{"formula": "amorphous InGaZnO4", "case": "O atom (neighbours Ga at 1.84 Å (which has 4 O), Zn at 1.89 Å (4 O), Zn at 1.89 Å (4 O); 2.3 Å from the defect) at an O vacancy holding one H (charge -1; as H on metal; the missing O was bonded to 1 In, 1 Ga and 2 Zn; nearest metals Ga at 1.7 Å, Zn at 2.0 Å, Zn at 2.4 Å, In at 3.1 Å and Ga at 3.2 Å)", "xc": "HSE06 ΔSCF on r²SCAN geometries", "remark": "not checked against measurements; a learned potential made the glass; it may ionize in a larger cell; metals trap two of the electrons, and in HSE06 such forms are almost never as stable as charge +1; without the cell's charged background, about 0.2 eV higher per unit of positive charge", "O 1s core-level binding energy shift relative to the O average in the defect-free film [eV]": -1.04}
{"formula": "hydroxylated (0001) surface of α-Al₂O₃ with a bridging OH density of 15.3 nm⁻²", "case": "O atom (in AlClHO; bonded to H and Al; accepting an H bond from O) of the adsorbed product of the step O-AlCl2* + H2O → O-AlCl(OH)* + HCl (earlier: AlCl3 monomer binds at O-H and loses Cl as HCl), adsorbate coverage of 0.73 per nm²", "xc": "HSE06 ΔSCF on r²SCAN+rVV10 geometries", "remark": "not checked against measurements; the product may have lower forms", "O 1s binding energy shift relative to O bonded to 2 H in gas-phase H₂O [eV]": -4.73}
{"formula": "monoclinic-phase HfO₂(001) capacitor with Ti₃AlC(001) electrodes", "case": "O atom (bonded to 2 Hf at 2.02 to 2.04 Å and 1 La at 2.45 Å; bonded to the added La; 4.9 Å into the monoclinic HfO2(001) from the electrode's outer plane) at La on Hf's site (2.8 Å into the monoclinic HfO2(001) from the electrode's outer plane) in a stack", "xc": "r²SCAN ΔSCF", "remark": "atoms' shifts narrowly missed their lab check; one small model of the interface; the stack's own moments are left out", "O 1s core-level shift relative to the same atom in the defect-free structure [eV]": -0.34}
{"formula": "amorphous InZnO_x (In/Zn = 1/3)", "case": "hydroxyl's O at interstitial H (charge -1; with two electrons trapped on metals)", "xc": "HSE06 ΔSCF on r²SCAN geometries", "remark": "a learned potential made the glass; without the cell's charged background, about 0.2 eV higher per unit of positive charge; most sites may ionize in a larger cell; some sites include a lasting rearrangement of the glass; most sites are probably less stable than at charge +1", "mean O 1s binding energy of 16 sites minus that of all O atoms in the defect-free film [eV]": 0.95, "O 1s binding energy minus its mean over O atoms in the defect-free film, lowest of 16 sites [eV]": 0.09, "ΔBE(O 1s) relative to the O mean in the defect-free film (max of 16 sites) [eV]": 1.79, "ΔEB(O 1s) averaged over the 8 sites with a first coordination shell of 1 In and 2 Zn, measured from the mean O value in the film without defects [eV]": 1.10, "mean O 1s core-level binding-energy shift over the 3 sites bonded to 3 Zn (relative to the O mean in the defect-free film) [eV]": 0.58}
{"formula": "clean TiN(100) surface", "case": "O atom (bonded to C and Al, and to Ti of the surface) of intact adsorbed AlMe2(OiPr), adsorbate coverage of 0.86 per nm²", "xc": "RPBE ΔSCF on r²SCAN+rVV10 geometries", "remark": "not checked against measurements; the hole is probably overscreened in this small cell", "core-level O 1s binding-energy shift (relative to O bonded to C and Al in gaseous AlMe2(OiPr), after adding the adsorbate-free surface's work function) [eV]": -1.74}
{"formula": "tetragonal GeO₂", "case": "Nb atom occupying a Ge lattice site (Nb_Ge), charge +1, atom: O with 2 Ge at 1.89 Å and 1 Nb at 1.97 Å, 2.0 Å from the defect", "xc": "r²SCAN ΔSCF", "remark": "such values missed their lab check", "binding-energy shift of the O 1s photoemission peak from its position in the defect-free material [eV]": 0.44, "initial-state contribution to the O 1s core-level shift relative to the perfect crystal [eV]": 0.61, "core-hole screening component of the oxygen 1s XPS chemical shift vs. the defect-free crystal [eV]": -0.17}
{"formula": "TiN(001)–amorphous HfO₂–TiN(001) junction with O added at an areal density of 5.2 nm⁻²", "case": "O atom (bonded to 4 Hf at 2.03 to 2.54 Å; 0.2 Å from the defect's centre; 4.2 Å into the amorphous HfO2 from the electrode's outer plane) at an O vacancy (4.2 Å into the amorphous HfO2 from the electrode's outer plane) in a stack", "xc": "PBEsol ΔSCF on r²SCAN geometries", "remark": "atoms' shifts narrowly missed their lab check; one small model of the interface; the stack has a lower, rebuilt form; includes a wider rearrangement of the stack; atoms move off their sites; the defect has rebonded away from its first site", "O 1s core-level shift relative to the same atom in the defect-free structure [eV]": 0.30, "O 1s binding-energy shift excluding final-state screening, vs. the same atom with no defect [eV]": 0.19, "O 1s ΔBE, final-state part (with defect minus without, same atom) [eV]": 0.11}
{"formula": "monoclinic HfO₂(001) film on an amorphous SiO₂ substrate", "case": "O atom (bonded to 2 Si at 1.61 to 1.62 Å with an angle of 129°; 4.8 Å from the defect's centre; 6.1 Å into the amorphous SiO2 from the interface) at interstitial H (charge -1; 5.2 Å into the amorphous SiO2 from the interface) in a stack", "xc": "HSE06 ΔSCF", "remark": "atoms' shifts narrowly missed their lab check; one small model of the interface", "O 1s core-level shift relative to the same atom in the defect-free structure [eV]": -0.54}
{"formula": "anatase (TiO₂)", "case": "Al atom occupying a Ti lattice site (Al_Ti), charge -1, atom: O with 2 Ti at 1.90 Å and 1 Al at 1.92 Å, 1.9 Å from the defect", "xc": "HSE06 ΔSCF on r²SCAN geometries", "remark": "such values missed their lab check", "binding-energy shift of the O 1s photoemission peak from its position in the defect-free material [eV]": -0.17}
{"formula": "amorphous Al₂O₃/amorphous InGaZnO₄ heterostructure", "case": "O atom (bonded to 1 Ga at 1.87 Å, 2 Zn at 2.04 to 2.17 Å and 1 In at 2.17 Å; 3.5 Å from the defect's centre; 4.1 Å into the amorphous InGaZnO4 from the interface) at interstitial H (charge +1; 4.7 Å into the amorphous InGaZnO4 from the interface) in a stack", "xc": "PBEsol ΔSCF on HSE06 geometries", "remark": "atoms' shifts narrowly missed their lab check; one small model of the interface; includes a wider rearrangement of the stack; not converged with the cell's size", "ΔEB(O 1s) referenced to the average line position inside the a-InGaZnO₄ layer without the defect [eV]": 0.97, "initial-state (IS) core-level shift ΔEIS of O 1s, with the mean binding energy inside the defect-free amorphous InGaZnO₄ taken as zero [eV]": 0.94}
{"formula": "α-quartz SiO2", "sg": "P3221", "case": "As on Si's site next to Mg on Si's site, charge -1, atom: O with 1 As at 1.62 Å and 1 Mg at 1.99 Å, 1.6 Å from the defect", "xc": "r²SCAN ΔSCF", "remark": "such values missed their lab check", "binding-energy shift of the O 1s photoemission peak from its position in the defect-free material [eV]": -1.36, "initial-state contribution to the O 1s core-level shift relative to the perfect crystal [eV]": -0.67, "core-hole screening component of the oxygen 1s XPS chemical shift vs. the defect-free crystal [eV]": -0.69}
{"formula": "fluorinated monoclinic HfO2(-111), with 18.3 F per nm²", "case": "O atom (bonded to H and C, and to Hf of the surface; donating an H bond to F) of intact adsorbed iPrOH, coverage 0.76 per nm²", "xc": "HSE06 ΔSCF on r²SCAN+rVV10 geometries", "remark": "not checked against measurements; the surface is metastable, as it has a lower form; a bond of the surface opens", "core-level O 1s binding-energy shift (relative to O bonded to H and C in gaseous iPrOH) [eV]": 1.12}
{"formula": "Si(001)–SiO₂ interface", "case": "O atom (bonded to 1 B at 1.37 Å and 1 Si at 1.61 Å with an angle of 129°; bonded to the added B; 4.2 Å into the amorphous SiO2 from the interface) at a Si dangling bond (backed by three O) with B in place of the Si (charge 0; 3.3 Å into the amorphous SiO2 from the interface) in a stack", "xc": "PBEsol ΔSCF on HSE06 geometries", "remark": "atoms' shifts narrowly missed their lab check; one small model of the interface", "ΔEB(O 1s) referenced to the average line position inside the a-SiO₂ layer without the defect [eV]": -0.05, "initial-state (IS) core-level shift ΔEIS of O 1s, with the mean binding energy inside the defect-free amorphous SiO₂ taken as zero [eV]": -0.04, "O 1s CLS, screening part (ref. mean line inside defect-free a-SiO₂) [eV]": -0.01}
{"formula": "amorphous oxide with a metal composition of In:Ga:Zn = 10:1:1", "case": "O atom (of a hydroxyl; neighbours In at 2.11 Å (which has 6 O), In at 2.13 Å (6 O); H at 0.973 Å; 0.97 Å from the defect) at interstitial H (charge +1; as a hydroxyl; nearest metals In at 2.6 Å, In at 2.6 Å, Ga at 2.7 Å, In at 3.1 Å and Zn at 3.2 Å)", "xc": "r²SCAN ΔSCF", "remark": "a learned potential made the glass; without the cell's charged background, about 0.2 eV higher per unit of positive charge", "O 1s core-level binding energy shift relative to the O average in the defect-free film [eV]": 2.13}
{"formula": "cubic Sc2O3", "sg": "Ia-3", "case": "interstitial H, charge +1, atom: O with 1 H at 1.00 Å, 4 Sc at 2.20 to 2.43 Å and 1 O at 2.56 Å, 1.0 Å from the defect", "xc": "PBEsol ΔSCF on r²SCAN geometries", "remark": "such values missed their lab check", "binding-energy shift of the O 1s photoemission peak from its position in the defect-free material [eV]": 2.18}
{"formula": "amorphous oxide with a metal composition of In:Ga:Zn = 4:1:1", "case": "O atom (of a hydroxyl; neighbours In at 2.06 Å (which has 5 O), In at 2.12 Å (6 O); H at 0.974 Å; 0.97 Å from the defect) at interstitial H (charge -1; as a hydroxyl; nearest metals Zn at 2.2 Å, In at 2.4 Å, In at 2.6 Å, Ga at 2.7 Å and Zn at 3.2 Å)", "xc": "LAK ΔSCF on r²SCAN geometries", "remark": "a learned potential made the glass; the structure isn't a minimum in HSE06; metals trap two of the electrons, and in HSE06 such forms are almost never as stable as charge +1; includes a lasting rearrangement of the glass; without the cell's charged background, about 0.2 eV higher per unit of positive charge", "O 1s core-level binding energy shift relative to the O average in the defect-free film [eV]": 1.42}